Simulation summary

| compound | space group | case | theory | ∫(ρ↑ − ρ↓) dV over the atom's Voronoi cell [electrons] |
|---|---|---|---|---|
| monoclinic hafnium dioxide | P2₁/c, No. 14 | Sc–Si complex (Sc_Hf–Si_Hf), charge -2, spin 1/2, about C1 symmetry, nucleus: Si with 3 O at 1.66 to 1.68 Å, part of the defect and with the most spin | r2SCAN on HSE06 geometries | 0.612 |